DFT results

With r2SCAN+rVV10, we obtain for the (210) surface of Y3InN in Pm-3m a vacuum work function of 3.3 eV.

With r2SCAN+rVV10, we obtain for the (041) surface of ScAuAl2 in Cmcm a surface energy per unit area of 1.6 J m-2.